Simulation summary

TiF₄ on trimethylsilylated α-cristobalite SiO₂(101) (2.4 OSiMe3 and 2.4 OH per nm²) (molecular adsorption, coverage 0.61 nm⁻²) was studied in r²SCAN+rVV10 (remark: distant slab atoms move, so it may depend on the cell's size; one of several forms of this termination), where its surface preparation energy (distortion to the adsorption geometry) equals 0.22 eV, its adsorbate preparation energy equals 0.37 eV, its interaction energy of the deformed adsorbate and surface equals -1.45 eV, its change in nonlocal dispersion energy on adsorption equals -0.35 eV, its ΔE_ZPE on adsorption equals 0.03 eV and its harmonic wavenumber of the highest-frequency adsorbate mode equals 760 cm^-1. the dissociation of adsorbed OCHNCHC(O)O into adsorbed OCHNCHCO and O on Cu(111) was studied in harmonic transition-state theory on r²SCAN+rVV10//rev-vdW-DF2 (remark: the same calculation in rev-vdW-DF2 missed its lab check on barriers), where its log10 of the forward rate constant in s⁻¹ at 200 °C equals 2.4, its log10 of the forward rate constant in s⁻¹ at 300 °C equals 4.4, its log10 of the forward rate constant in s⁻¹ at 400 °C equals 5.7 and its log10 of the reverse reaction rate per site in s⁻¹ at unit coverages and 300 °C equals 9.9. rupture of the silicon–carbon bond of the low-k organosilicate model compound Si(OH)F₂-CH₃ by the OH⁻ anion in an aqueous medium (with 3 extra explicit water molecules and 1 M etchant, via an associative route) was studied in ωB97M-V/SMD//B3LYP-D4 (remark: this method missed its lab check), where its ΔG of the reactant complex vs. separated reactants (25 °C) equals -22.9 kJ mol⁻¹, its G_rel of the 1st TS (Si–O formation with 2-fold H transfer, 25 °C, separated reactants as reference) equals 37.4 kJ mol⁻¹, its G_rel of the intermediate (adduct, 25 °C, separated reactants as reference) equals -29.2 kJ mol⁻¹, its G(TS2) − ΣG(isolated reactants) for Si–C breaking with 2 H transfers at 25 °C equals 122.1 kJ mol⁻¹ and its relative free energy of the product complex (PC) at 25 °C, with the sum of the isolated reactants set to zero equals -134.6 kJ mol⁻¹. Within r²SCAN + Boltzmann transport, hexagonal Li₅Ni₃N₃ (space group P6̄2m, #189) (remark: this method missed its lab check) is found to have a ρph along the a axis at 295 K of 51.1 μΩ·cm, an electrical resistivity due to phonon scattering at 295 K, current along c of 0.926 μΩ·cm and a direction-averaged phonon-limited resistivity at 295 K of 2.68 μΩ·cm. the aqueous cleavage of the Si-Ge bond of Si(GeH3)(OH)2-GeH3 (a cluster model of SiGe) by HF with H3O⁺ (3 further explicit waters, etchant at 1 mol/L, its parts already together, associative path) was studied in r²SCAN-D4/SMD//B3LYP-D4 (remark: this method missed its lab check; in ωB97M-V/SMD it lies below a neighboring minimum, so is no barrier from that side), where its relative free energy of TS3 (2 H transfers, 25 °C, isolated reactants = 0) equals 47.9 kJ mol⁻¹. The ligand transfer F* + Sn(acac)2 → acac* + SnF(acac), which hands acac to a top Al atom (originally bonded to 5 F) on (011̄2) surface of α-AlF₃ at its pentacoordinate site (surface area of 1.92 nm² per cell) was studied in r²SCAN+rVV10 (remark: the saddle covers only a later part of the step; the saddle may be that of another motion), where its zero-point energy (ZPE) contribution to the barrier height, relative to the path's starting point equals 0.00 eV and its zero-point contribution to the energy of the transition state above the separated reactants equals 0.01 eV. Within RPBE//rev-vdW-DF2, the elementary step CH₃N(C)CH₂CCH₂* + O* → CH₃N(C)CH₂CCH* + OH* on Ni(111) is found to have a ΔE‡ from the separately adsorbed reactants of 0.93 eV. Within PBEsol ΔSCF on r²SCAN+rVV10 geometries, an Al atom (bonded to 3 Cl, and to Co of the surface) of intact adsorbed AlCl3 on bare CoSi2(111), ending in a Si-Co-Si trilayer (coverage 0.91 per nm²) (remark: its lab check passed, but had no case like this; its calibration, in a metal, may not carry over) is found to have an Al 2p3/2 binding energy (referenced to the Fermi level, calibrated to one measured line) of 74.02 eV. Within DFT-HSE06, interstitial H near the interface of Al2O3 on GaN(0001) (5.1 Å into the GaN from interface 2, the N face, (000-1), of GaN against Al2O3, bonded to 1 N at charge +1, bonded to 3 Ga at charge -1) (remark: one site in one model; a metastable level; this method missed its lab check) is found to have a (0/-1) charge transition level above the VBM of GaN of 1.95 eV, a (0/-1) charge transition level below the CBM of GaN of 1.26 eV, an Et − Ev (0/-1), a-Al₂O₃ of 3.43 eV and an E_CBM(a-Al₂O₃) − ε(0/-1) of 2.00 eV. Within r²SCAN with half a core hole, an O atom (neighbours Zn at 1.92 Å (which has 4 O), Zn at 2.03 Å (4 O), In at 2.09 Å (6 O), In at 2.28 Å (6 O); 1.77 Å from the defect) at an O vacancy (charge +2; the missing O was bonded to 1 In, 1 Ga and 2 Zn; nearest metals Zn at 1.6 Å, In at 2.3 Å, Zn at 2.3 Å, Ga at 2.7 Å and In at 3.4 Å) in a-InGaZnO₄ (cooling rate 270 K/ps) (broadening of 1 eV, energy axis shifted so the ZnO peak matches experiment) (remark: not checked against measurements; a learned potential made the glass) is found to have an O K-edge XANES peak height (absolute cross section, peak 1 of 3) of 1.06 Mb, a σ_peak (O K-edge, 2nd of 3 peaks) of 1.04 Mb and an O K-edge absorption cross section at the 3rd of 3 peaks of 0.52 Mb. An O atom (neighbours Ga at 1.84 Å (which has 4 O), Zn at 1.94 Å (4 O), Zn at 2.00 Å (4 O), In at 2.41 Å (5 O)) in non-crystalline In–Ga–Zn oxide with [In]:[Ga]:[Zn] = 1:1:4 (undefected host, quenched structure no. 3, broadening width 1 eV, energies corrected to reproduce the experimental peak in ZnO) was studied in LAK with a full core hole on r²SCAN geometries (remark: such values missed their lab check; a learned potential made the glass), where its leading-edge position of the O K-edge XAS at σ_abs = 0.25 Mb equals 532.23 eV, its centroid energy of the O K-edge absorption spectrum between 528 and 548 eV equals 538.63 eV, its energy position of peak 1 of 2 in the O K-edge X-ray absorption near-edge structure equals 536.6 eV and its position of the 2nd of 2 oxygen K-edge absorption peaks equals 543.8 eV. Within DFT-r2SCAN, the boron-vacancy pair (BAl–VAl) in wurtzite aluminium nitride (lowest-energy configuration for each charge state) (remark: not checked against measurements) is found to have a double acceptor level (-2/-1) above Ev of 1.97 eV, a pressure dependence of the (-1/-2) level above EV, d(ET − EV)/dP of 10 meV/GPa and a pressure coefficient of the energy separation from the (-1/-2) level up to the CBM of 32 meV/GPa. Random vacancies on the Ta sublattice of cubic tantalum(IV) carbide (space group Fm3̄m, #225) (Ta-site fraction 24%, overall site fraction 12.0/100, no phonons, direction-averaged) was studied in r²SCAN + Kubo-Greenwood on PBEsol geometries (remark: not checked against measurements; some light atoms bonded to each other), where its residual electrical resistivity equals 191 μΩ·cm and its residual resistivity per unit defect concentration equals 16 μΩ cm per % of sites. Within r²SCAN+rVV10, antipolar orthorhombic (Pbca) ZrO2 with La on 6.25% of the cation sites, Ti on 3.12% of the cation sites and compensating vacancies on 1.56% of the O sites (stress-free, one quasi-random Zr29La2TiO63 cell) (remark: not checked against measurements) is found to have an energy above the polar orthorhombic phase (Pca2_1) of -9.4 meV per formula unit. F on O's site in amorphous Ga2O3 (at an O site originally bonded to Ga at 1.81 Å, Ga at 1.89 Å, Ga at 1.90 Å) was studied in HSE06 (relaxed in HSE06) (remark: a learned potential made the glass; not checked against measurements; one site in one model), where its reaction energy ΔE for V_O (charge 0) + ½F₂ → filled site (charge +1) with EF at the conduction band minimum (negative if favourable) equals -3.18 eV and its reaction energy ΔE for V_O (charge +2) + ½F₂ → filled site (charge +1) with EF at the conduction band minimum (negative if favourable) equals -6.27 eV. A Ge atom (in Cl3Ge; bonded to 3 Cl, and to Ir of the surface) of reacted GeCl4 (split into Cl3Ge (on Ir) and Cl (on Ir)) on bare Ir(111) slab (surface coverage 0.98 nm⁻²) was studied in r²SCAN on r²SCAN+rVV10 geometries (remark: other products may be lower), where its ground-state QTAIM charge of Ge equals 1.35 e, its atoms-in-molecules (AIM) charge on Ge with the core vacancy present and its charge counted equals 1.25 e and its Bader electrons gained by the adsorbate upon core-hole creation (overestimates the charge transfer) equals 0.91. Within optB88-vdW//r²SCAN+rVV10, an inhibitor layer of (tert-butyl)(dimethylamino)dimethylsilane (bound by SiMe2(tBu)(NMe2) + H* → SiC6H15* + C2H7N) on non-crystalline Al₂O₃ with 7.2 surface OH groups per square nanometer (A = 1.11 nm² per cell) (remark: r2SCAN+rVV10 missed its lab check on layers' densities and losses; one patch of a glass that a learned potential made; the slab has a lower form; this layer may not form) is found to have a reaction energy per added molecule from 0 to 0.9 per nm² of -1.38 eV, a reaction energy per added molecule from 0.9 to 1.8 per nm² of -1.37 eV and a reaction energy per added molecule from 1.8 to 2.7 per nm² of -0.14 eV. the product complex of the gas-phase reaction NH3 + Si(OCH3)(OSiH3)3 → CH3OH + Si(NH2)(OSiH3)3 (singlet; second reactant: a molecular model of a methoxy group; surface modeled: silica) was studied in PW6B95-D3(BJ)//ωB97X-D3(BJ) (remark: not checked against measurements), where its enthalpy change from the free reactants at 298 K equals 17.4 kJ mol⁻¹. Within r²SCAN + a Boltzmann size-effect model, tungsten aluminium boride MAB phase ((011) single crystal, in-plane transport perpendicular to [100], fully diffuse surface scattering (p = 0)) (remark: not checked against measurements; its bulk resistivity comes from a calculation that missed its lab check) is found to have a thin-film resistivity at 295 K and 5 nm thickness of 109 μΩ·cm, a thin-film resistivity at 295 K and 10 nm thickness of 82.7 μΩ·cm and a thin-film resistivity at 295 K and 20 nm thickness of 68.6 μΩ·cm. Within r²SCAN+rVV10, perovskite SrZrO₃:Ca (4 Ca_Sr per 8 f.u.) (unstressed Pm structure, one quasi-random configuration, a ≤ b ≤ c in pseudocubic notation) (remark: not checked against measurements; the perovskite cell's tilts and polarity may come from its cation order) is found to have an avg. ∠M–X–M (X = anion linking MX₆ octahedra) of 149.9 deg and a largest departure of a unit-cell angle from 90° of 1.2 deg. Within r²SCAN+rVV10//rev-vdW-DF2, CH₃O-covered Si-terminated Mo₃Si(110) (in-plane cell area 1.35 nm²) (remark: not checked against measurements; the surface itself rearranges; at best metastable in rev-vdW-DF2; may be far too high, as forms that rebuild the surface were set aside) is found to have an adsorbate formation energy, averaged over all adsorbates at 13.3/nm², with respect to CH₄(g), H₂O(g) and H₂(g) of 1.07 eV and an adsorbate formation energy, averaged over all adsorbates at 14.0/nm², with respect to CH₄(g), H₂O(g) and H₂(g) of 1.30 eV. Within ωB97X-D3(BJ), the gas-phase addition pathway from WO₂Cl₂ + H₂ to W(OH)₂Cl₂ is found to have a ΔSr(T = 298 K, P = 1 bar) of -84.2 J/(mol K) and a ΔZPE_rxn of 25.2 kJ mol⁻¹. An O atom (bonded to 1 Ga and 2 Zn; 2.52 Å from the defect) at interstitial H (charge -1; as H on metal; nearest metals Zn at 1.6 Å, Ga at 1.8 Å, Zn at 2.8 Å, Zn at 2.9 Å and Ga at 2.9 Å) in non-crystalline In–Ga–Zn oxide with [In]:[Ga]:[Zn] = 1:3:2 was studied in HSE06 on r²SCAN geometries (remark: such values missed their lab check; a learned potential made the glass; usually not the lowest form at this charge), where its ¹⁷O C_Q equals 4.50 MHz. Substitutional Mo solute on the Zr site at the (0001) deformation fault (I2) in hexagonal zirconium (space group P6₃/mmc, #194) was studied in DFT-r2SCAN (remark: this method missed its lab check; a lower structure may be missing), where its change in fault energy per 1% of sites, estimated for a dilute random solid solution equals -13.2 mJ/m².